| formula | symmetry | theory | remark | energy of mixing from Fe3Co5 and Fe3Ni5 in the Amm2 structure [meV/atom] |
|---|---|---|---|---|
| orthorhombic Fe3Co4Ni | Amm2 | DFT (PBE) | doubtful: it includes the strain energy of another functional's geometry | -4.955 |
| monoclinic Fe3Co2Ni3 | Pm | LAK | doubtful: it includes the strain energy of another functional's geometry | -24.70 |